Calculated properties

KCdInBr₆ [P-31c]
functional: r2SCAN+rVV10
average QTAIM atomic volume of K: 22.0 Å³
average QTAIM atomic volume of Cd: 17.0 Å³
average QTAIM atomic volume of In: 15.2 Å³
average QTAIM atomic volume of Br: 39.7 Å³